Simulation summary

the reaction CHCCHC* → 2 CHC* on Ru(10-15); RPBE//rev-vdW-DF2 (remark: not checked against measurements); reaction energy relative to isolated adsorbed species, without coadsorbate interactions -0.98 eV